Computed values

Q: What does r2SCAN + SOC give for Tl3NaCl6 (#14)?
A: The spin splitting of the valence band is 0.00 meV, the α (VB spin splitting) is 0.00 eV Å, the conduction-band spin splitting is 0.00 meV and the conduction-band spin-splitting coefficient α is 0.00 eV Å.

Q: What does r2SCAN + SOC give for Ba2SrI6 (P-62m)?
A: The spin splitting of the valence band is 0.00 meV and the conduction-band spin splitting is 0.00 meV.

Task: estimate the r2SCAN + SOC result for Mg3K2SiAs4 (#21).
Answer: spin splitting of the valence band 25 meV and conduction-band spin splitting 3 meV

Q: What does r2SCAN + SOC give for AuAgO2 (#53)?
A: The spin splitting of the valence band is 0.00 meV, the α (VB spin splitting) is 0.00 eV Å, the conduction-band spin splitting is 0.00 meV and the conduction-band spin-splitting coefficient α is 0.00 eV Å.

Task: estimate the r2SCAN + SOC result for C11H14Cl3NO3 (#4).
Answer: spin splitting of the valence band 0.00 meV and conduction-band spin splitting 0.00 meV

Task: estimate the r2SCAN + SOC result for Na2RuH6 (Cmcm).
Answer: spin splitting of the valence band 0.00 meV, α (VB spin splitting) 0.00 eV Å, conduction-band spin splitting 0.00 meV and conduction-band spin-splitting coefficient α 0.00 eV Å

Q: What does r2SCAN + SOC give for C10H17NO5S (#2)?
A: The spin splitting of the valence band is 0.00 meV, the α (VB spin splitting) is 0.00 eV Å, the conduction-band spin splitting is 0.00 meV and the conduction-band spin-splitting coefficient α is 0.00 eV Å.

Q: What does r2SCAN + SOC give for TaOIBrCl (#12)?
A: The spin splitting of the valence band is 0.00 meV, the α (VB spin splitting) is 0.00 eV Å, the conduction-band spin splitting is 0.00 meV and the conduction-band spin-splitting coefficient α is 0.00 eV Å.

Q: What does r2SCAN + SOC give for GaBeCuSe3 (#8)?
A: The spin splitting of the valence band is 0.00 meV, the conduction-band spin splitting is 0.00 meV and the conduction-band spin-splitting coefficient α is 0.12 eV Å.

Q: What does r2SCAN + SOC give for Rb3As2Br6Cl3 (#164)?
A: The spin splitting of the valence band is 0.00 meV, the α (VB spin splitting) is 0.00 eV Å, the conduction-band spin splitting is 0.00 meV and the conduction-band spin-splitting coefficient α is 0.00 eV Å.

Task: estimate the r2SCAN + SOC result for CaKSbI6 (#149).
Answer: spin splitting of the valence band 130 meV and conduction-band spin splitting 230 meV

Task: estimate the r2SCAN + SOC result for Ba3La3Ti4NbO18 (R3m).
Answer: spin splitting of the valence band 0.00 meV and conduction-band spin splitting 0.00 meV

Task: estimate the r2SCAN + SOC result for CsBr4Cl (#141).
Answer: spin splitting of the valence band 0.00 meV, α (VB spin splitting) 0.00 eV Å, conduction-band spin splitting 0.00 meV and conduction-band spin-splitting coefficient α 0.00 eV Å

Q: What does r2SCAN + SOC give for Hf2ON2 (P1)?
A: The spin splitting of the valence band is 13 meV, the α (VB spin splitting) is 0.13 eV Å, the conduction-band spin splitting is 0.00 meV and the conduction-band spin-splitting coefficient α is 0.07 eV Å.

Q: What does r2SCAN + SOC give for ordered Ba0.25Sr2.75AlO4F (#89)?
A: The spin splitting of the valence band is 0.00 meV and the conduction-band spin splitting is 0.00 meV.

Task: estimate the r2SCAN + SOC result for LiHfF5 (C2/c).
Answer: spin splitting of the valence band 0.00 meV, α (VB spin splitting) 0.00 eV Å, conduction-band spin splitting 0.00 meV and conduction-band spin-splitting coefficient α 0.00 eV Å

Task: estimate the r2SCAN + SOC result for In2Na2SiS6 (#9).
Answer: spin splitting of the valence band 7 meV, α (VB spin splitting) 0.07 eV Å and conduction-band spin splitting 0.00 meV

Task: estimate the r2SCAN + SOC result for Na2SiTeO6 (R3).
Answer: spin splitting of the valence band 3 meV and conduction-band spin splitting 0.00 meV

Task: estimate the r2SCAN + SOC result for FeSi-type OsSi (P213).
Answer: spin splitting of the valence band 370 meV, conduction-band spin splitting 210 meV and conduction-band spin-splitting coefficient α 1.1 eV Å

Task: estimate the r2SCAN + SOC result for YAuTe2 (P-421m).
Answer: spin splitting of the valence band 44 meV, α (VB spin splitting) 1.2 eV Å, conduction-band spin splitting 19 meV and conduction-band spin-splitting coefficient α 0.73 eV Å

Task: estimate the r2SCAN + SOC result for Cs3GeAsSe5 (#14).
Answer: spin splitting of the valence band 0.00 meV, α (VB spin splitting) 0.00 eV Å, conduction-band spin splitting 0.00 meV and conduction-band spin-splitting coefficient α 0.00 eV Å

Task: estimate the r2SCAN + SOC result for CdNaSbS3 (#15).
Answer: spin splitting of the valence band 0.00 meV, α (VB spin splitting) 0.00 eV Å, conduction-band spin splitting 0.00 meV and conduction-band spin-splitting coefficient α 0.00 eV Å

Task: estimate the r2SCAN + SOC result for LiScOSe (I-4m2).
Answer: spin splitting of the valence band 0.00 meV and conduction-band spin splitting 0.00 meV

Q: What does r2SCAN + SOC give for C14H14F3NO3 (P-1)?
A: The spin splitting of the valence band is 0.00 meV, the α (VB spin splitting) is 0.00 eV Å, the conduction-band spin splitting is 0.00 meV and the conduction-band spin-splitting coefficient α is 0.00 eV Å.